First-principles data

the reaction cyclo[CH2CH2CH2CH2CH2CH]* → cyclo[CH2CH2CH2CH2CHCH]* + H* on Si-terminated Mo5Si3(110) | rev-vdW-DF2 (remark: this method missed its lab check; the barrier may be too low, as DFT didn't follow the whole path) | transition-state energy relative to the adsorbed reactant: 1.09 eV
amorphous indium gallium zinc oxide with an atomic ratio of In:Ga:Zn = 2:1:2, O atom (bonded to 1 In, 1 Ga and 2 Zn at 1.98 to 2.19 Å), defect-free, melt-quenched sample 5 | r²SCAN with semicore states (remark: such values missed their lab check; a learned potential made the glass) | C_Q (e²qQ/h) of ¹⁷O: 2.38 MHz
InAl3P4 (space group P-43m), Ni on In's site, an ordered alloy, in the growth that favours it most, with chemical potentials relative to the elements of -0.66 eV for Ni and -0.45 eV for In | r²SCAN with HSE06 band edges (remark: not converged with the cell's size; not checked against measurements) | E_form at the VBM (q = +1): 1.92 eV
decomposition of surface-bound NH3 to surface-bound NH2 and H on Ru(0001) with 6.9 coadsorbed Cl atoms per nm², slab cell with a surface area of 1.02 nm² | RPBE//rev-vdW-DF2 (remark: not checked against measurements) | energy change of the surface reaction, each species adsorbed on its own: 0.94 eV
4H-SiC, Zn on the Si site (Zn_Si), hexagonal Si site, net spin 2 μB at charge 0 and 1 μB at charge -1, metastable configuration at charges 0 and -1 | HISS (remark: the spin is unsure; such values missed their lab check) | reorganisation energy λ for q = 0, starting at the q = -1 equilibrium geometry: 0.39 eV | S (q = 0, from the q = -1 geometry): 7.6 | ħΩ (charge 0, 0/-1 configuration coordinate): 44 meV | reorganisation energy λ for q = -1, starting at the q = 0 equilibrium geometry: 0.45 eV | S (q = -1, from the q = 0 geometry): 7.7 | ħΩ (charge -1, 0/-1 configuration coordinate): 52 meV
adsorbate-free hexagonal La2O3(0001), Si atom (bonded to N and 3 C; one of 2 alike) of intact adsorbed SiMe3(NHSiMe3), adsorbed at an areal density of 0.83/nm² | HSE06 ΔSCF on r²SCAN+rVV10 geometries (remark: not checked against measurements; a little less sure, as it converged slowly) | Si 2p3/2 BE shift relative to Si bonded to N and 3 C in gaseous SiMe3(NHSiMe3): -0.41 eV
a-InGaO (In:Ga = 2:1), O atom (bonded to 2 In and 1 Ga; 3.99 Å from the defect) at an O vacancy with one H 4.1 Å away (charge -1; as H on metal; the missing O was bonded to 1 In and 2 Ga; the metals nearest to the vacant site are In at 1.6 Å, In at 1.6 Å, In at 2.9 Å, In at 3.2 Å and Ga at 3.5 Å) | LAK on r²SCAN geometries (remark: such values missed their lab check; a learned potential made the glass; metals trap two of the electrons, and in HSE06 such forms are almost never as stable as charge +1) | C_Q (e²qQ/h) of ¹⁷O: 5.12 MHz
In2O3 with an amorphous structure, metal with a share of the trapped electrons at interstitial H (charge -1; with two electrons trapped on metals) | r²SCAN ΔSCF (remark: not checked against measurements; a learned potential made the glass; without the cell's charged background, about 0.2 eV higher per unit of positive charge; most sites may ionize in a larger cell; some sites aren't minima in HSE06; most sites include a lasting rearrangement of the glass; most sites are probably less stable than at charge +1) | site-averaged In 3d CLS (63 In sites, site BE minus mean In BE in the defect-free film): -0.28 eV | In 3d binding energy minus its mean value in the defect-free film (minimum over 63 In sites): -0.79 eV | highest In 3d core-level shift among 63 In sites, relative to the mean In 3d binding energy of the defect-free film: 0.19 eV | In 3d XPS binding-energy shift from the element's average in the defect-free film (mean over the 10 sites 3-fold coordinated by O): -0.17 eV | In 3d XPS binding-energy shift from the element's average in the defect-free film (mean over the 41 sites 4-fold coordinated by O): -0.29 eV | In 3d XPS binding-energy shift from the element's average in the defect-free film (mean over the 12 sites 5-fold coordinated by O): -0.32 eV
aqueous conversion of [Mn(C2H3O2)(OH)(H2O)4] (distorted octahedral, sextet, ligand bound by 1 carboxyl O) to [Mn(C2H3O2)(OH)(H2O)3] (octahedral, sextet, ligand bound by 2 carboxyl O), balanced by liquid water; ligand, in any protonation state: acetate | ωB97M-V/SMD//B3LYP-D4 with no outer waters (remark: not checked against measurements) | standard Gibbs energy change at 25 °C: -14.6 kJ mol⁻¹
fluorinated monoclinic HfO2(-111) surface with 18.3 F atoms per nm², one impact of a neutral 75 eV Ar atom, incident along the normal, aimed at a point 0.1 Å from the middle of the widest gap between the top atoms, on a line that passes 1.73 Å from F 1.0 Å above the top and 1.85 Å from F 0.3 Å above the top, slab at 0 K, depths below the host's highest atom, negative above it | r²SCAN molecular dynamics (remark: one trajectory, not a mean) | projectile depth in the 25.5 fs snapshot: -0.89 Å | projectile depth in the 36.9 fs snapshot: -1.76 Å | projectile depth in the 44.3 fs snapshot: -2.39 Å | projectile depth in the 51.9 fs snapshot: -3.04 Å | projectile depth in the 65.8 fs snapshot: -4.23 Å
clean rhenium (0001) surface, ordered monolayer of the carboxylic acid C13H26O2 (R-COOH → RCOO* + ½ H2, R = dodecyl), packing density 4.36 molecules/nm², 2 per supercell | r²SCAN+rVV10 on rev-vdW-DF2 geometries (remark: this kind of calculation missed its lab check; such changes were mostly too negative) | work function change upon coating: -1.83 eV
orthorhombic Hf0.5Zr0.5O2(100)/amorphous SiO2 stack, Hf atom (bonded to 6 O at 1.97 to 2.40 Å; 3.1 Å from the defect's centre; 1.3 Å into the orthorhombic Hf0.5Zr0.5O2 from the interface) at an O vacancy with added N (charge +5; 1.4 Å into the amorphous SiO2 from the interface) in a stack | r²SCAN ΔSCF on HSE06 geometries (remark: atoms' shifts narrowly missed their lab check; one small model of the interface; the alloy is an ordered stand-in; includes a wider rearrangement of the stack; atoms move off their sites; a final state kept from drawing electrons into an empty level; the frozen core made Hf's shifts 21% too large in test molecules) | Hf 4f binding energy shift with respect to the same atom without the defect: 1.09 eV
Si0.5Ge0.5(100) in which the dimer Si carries OH and the dimer Ge carries H, alternating sides along the row, band of the Si-O stretch of OH bonded to Si (mixed with the bend of OH bonded to Si; motion of the slab's own bonds; the higher in wavenumber of 2 such; one mode per cell) at the reacting site before the step O-H* + Hf(NMe2)4 → O-Hf(NMe2)3* + HNMe2, 1.2 nm² per periodic cell | r²SCAN+rVV10 (remark: one random arrangement of the alloy) | harm. freq.: 886 1/cm
Sb at the Mo/β-Si3N4 coincidence phase boundary, (110) plane of Mo against (0001) plane of β-Si3N4, solute coverage 1 atom per 1.05 nm², 15:2 coincidence cell, 19.5° rotation, Si3N4 strained 3.6% and 1.5% | DFT (r2SCAN) (remark: not checked against measurements; an idealized interface, with no sites tried inside the Si3N4) | E_seg at the most favorable segregation site, relative to a substitutional site in bulk Mo (negative if bound): -1.45 eV
clean Si(100)-p(2×2) with buckled dimers, one impact of a neutral 50 eV Ar atom, incident at 55° from the normal, on a line that passes 1.52 Å from Si 0.7 Å below the top and 1.34 Å from Si 1.4 Å below the top, slab at 0 K, at the moment of the greatest force on the projectile | RPBE on r²SCAN geometries (remark: not checked against measurements; one trajectory, not a mean) | potential energy V (zero for the slab at rest with the projectile far away): 22.69 eV
HfZrO4 (space group Pc), Sr on Hf's site next to interstitial H, an ordered alloy, in its lowest form at each charge | DD-r²SCAN (remark: not checked against measurements) | minimum principal component of the elastic dipole tensor, charge state -1, Fermi level at the valence band maximum (positive for expansion): 16.8 eV | elastic dipole tensor, middle principal component, q = -1, E_F at VBM, positive if the defect expands the lattice: 22.6 eV | maximum principal elastic dipole, charge -1, E_F − E_VBM = 0 (positive for expansion): 23.9 eV
gaseous WF5(OiPr), name: pentafluoro(isopropoxo)tungsten | binary-encounter-Bethe (BEB) theory on G0W0 levels//ωB97X-D3(BJ) (remark: not checked against measurements) | total ionisation cross section σ_ion for 15 eV electrons: 0.445 Å² | total ionisation cross section σ_ion for 20 eV electrons: 3.66 Å² | total ionisation cross section σ_ion for 30 eV electrons: 9.80 Å² | total ionisation cross section σ_ion for 50 eV electrons: 16.0 Å² | total ionisation cross section σ_ion for 70 eV electrons: 18.3 Å² | total ionisation cross section σ_ion for 100 eV electrons: 19.1 Å²
short-circuited capacitor of tetragonal P4mm PbTiO3(001) with Co-terminated CoAl(001) electrodes, 16-cation-plane film, TiO2-terminated at the bottom and PbO-terminated at the top, CoAl (CsCl type) strained to the film in-plane lattice, sharp interfaces, single domain | LDA on r²SCAN+rVV10 geometries (remark: not checked against measurements; carriers spilled into the film in r2SCAN+rVV10, so barriers and fields reflect a pinned band edge, not the interface; sensitive to spin) | difference in average electron barrier height of the two interfaces (polarization up minus down): 0.14 eV
argutite (GeO2), Al–Ga complex (Al_Ge–Ga_Ge), charge state 0, S = 1, approximately Cs symmetry | PBEsol on HSE06 geometries (remark: not a gapped ground state in this method) | total spin population on the Al atoms: -0.01 electrons | total spin population on the Ga atoms: -0.01 electrons | total spin population on the Ge atoms: -0.05 electrons | total spin population on the O atoms: 2.06 electrons
hydroxylated α-cristobalite SiO2(101) (single silanols, 4.9 OH/nm²), band of the Hf-Cl stretch of Cl bonded to Hf (2 modes per cell) at the reacting site after the step O-HfCl3* + tBuOH → O-HfCl2(OtBu)* + HCl (earlier: HfCl4 binds at O-H and loses Cl as HCl), 1.6 nm² per periodic cell | DFT (PBEsol) (remark: the product may have lower forms) | mean length of the bonds involved in the stretch: 2.345 Å
wurtzite GaN (space group P6_3mc), Mg–P complex (Mg_Ga–P_N), charge 0, spin 1/2, about C3v symmetry, nucleus: Ga with 3 N at 1.92 to 1.95 Å and 1 P at 2.23 Å, 2.23 Å from the atom with the most spin, mean of 3 alike | hybrid DFT (HSE06) (remark: the isotropic part lacks core polarization) | Fermi contact term for ⁶⁹Ga: -43.4 MHz | b(⁶⁹Ga) (axial hf term, A∥ = a + 2b): 3.59 MHz
platinum at the coincidence-lattice interface between the (110) face of Mo and the (001) face of TiN, most stable interstitial site, one solute atom per 0.84 nm², matched at 12:10 surface cells, rotated by 26.2°, TiN strained by -1.9% and -4.1% | DFT (r2SCAN) (remark: not checked against measurements; an idealized interface, with no sites tried inside the TiN) | impurity segregation energy with respect to the substitutional position in bulk Mo (negative = attractive): -0.99 eV
intermediate in the gas-phase exchange of ligands between IrH3F3 and SiH4 to give IrH4F2 and SiH3F, S = 3/2, reacting bonds limited to Ir-F (old) and Si-F (new) | ωB97X-D3(BJ) | Si–F distance (bond formed in the reaction): 1.65 Å | Mayer bond order of the new Si–F bond made by the reaction: 0.88
ScF3 (bulk) (space group Pm-3m), etch reaction ScF3(s) + 2 Hdmae(g) → ScF(dmae)2(g) + 2 HF(g) (dmae = 2-dimethylaminoethoxide) | HSE06-D3(BJ)//r²SCAN+rVV10 (remark: only r2SCAN+rVV10 has a lab check's verdict) | ΔE_overall per atom removed: 3.11 eV
O2 on clean Ni(100), adsorbed without dissociation, 1.04/nm² | vdW-DF2 (remark: at best metastable, as a reacted form is lower in r2SCAN+rVV10) | shortest O_ads–Ni_surf bond distance: 2.12 Å
Pb2ZrTiO6 (space group R3m), Cr on the Pb site (Cr_Pb), site 3a, first coordination shell 9 × O, average site–O distance 2.77 Å | DD-RSH-CAM (remark: this charge state isn't settled) | shortest Cr–O separation, defect charge +3: 1.51 Å | off-center distance of the Cr dopant, charge state +3: 1.07 Å | shortest Cr–O separation, defect charge +1: 1.83 Å | off-center distance of the Cr dopant, charge state +1: 0.84 Å | shortest Cr–O separation, defect charge 0: 2.00 Å | off-center distance of the Cr dopant, charge state 0: 1.29 Å
homobilayer of antiparallel GaSe-type InS in the AbbA CbbC configuration, stacking listed bottom to top, anions in uppercase | rev-vdW-DF2 (remark: not checked against measurements) | energy referenced to the AbbA BaaB stacking configuration: -3.12 meV per unit cell | vdW gap d_vdW (atomic plane to atomic plane): 2.877 Å | rigid-layer shear mode frequency: 16.3 1/cm | rigid-layer compressional mode frequency: 25.7 1/cm
P-4m2 phase of InAlP2 with beryllium substituted for 3.12% of its aluminum atoms (3.4×10²⁰ dopants per cm³), ordered alloy supercell, periodic charge-neutral doping, pristine r2SCAN lattice constants, SOC not included | LAK on r²SCAN geometries (remark: not checked against measurements) | free holes per dopant: 1
amorphous indium gallium zinc oxide with an atomic ratio of In:Ga:Zn = 1:1:4, O atom (bonded to 2 Ga and 1 Zn; 2.78 Å from the defect) at interstitial H (charge -1; as a hydroxyl; nearest metals Zn at 2.3 Å, Zn at 2.5 Å, Zn at 2.5 Å, Zn at 2.6 Å and Ga at 2.9 Å) | LAK on r²SCAN geometries (remark: such values missed their lab check; a learned potential made the glass; it may ionize in a larger cell; metals trap two of the electrons, and in HSE06 such forms are almost never as stable as charge +1; includes a lasting rearrangement of the glass) | C_Q (e²qQ/h) of ¹⁷O: 5.10 MHz
ZrN (space group Fm-3m), vanadium on the Zr site, element-rich limits at μ_i = μ_i(pure element) or where a vacancy formation energy reaches zero, other compounds neglected | DFT (r2SCAN) (remark: not checked against measurements) | V impurity formation energy in the Zr-rich limit, referenced to bulk V: 1.15 eV | V impurity formation energy in the N-rich limit, referenced to bulk V: -1.07 eV
[TeO3]²⁻ dissolved in water, trigonal-pyramidal geometry, singlet state | B3LYP-D4/C-PCM with no outer waters | zero-point vibrational energy (ZPVE): 16.4 kJ mol⁻¹ | harmonic wavenumber of the symmetric Te–ligand stretch: 694 1/cm | CN(Te): 3
adsorbed CH3CC → adsorbed CH2CC + adsorbed H on θ-CuAl2(101) with Al/Cu termination | harmonic transition-state theory on optB88-vdW//rev-vdW-DF2 (remark: the same calculation in rev-vdW-DF2 missed its lab check on barriers) | log10(k_f/s⁻¹) at 200 °C: 0.8 | log10(k_f/s⁻¹) at 300 °C: 2.8 | log10(k_f/s⁻¹) at 400 °C: 4.3 | log10 of the reverse rate coefficient in s⁻¹ per surface site at 300 °C, for unit coverages of the reacting species: 3.6